CN2NbTa2 (space group Pm, no. 6), +3% isotropic strain within the (100) plane / DFT-LDA / calculated E_gap: 0.0 eV
Li2CaGeO4 (space group I-42m) / HSE06@PBE / calculated E_gap: 6.1 eV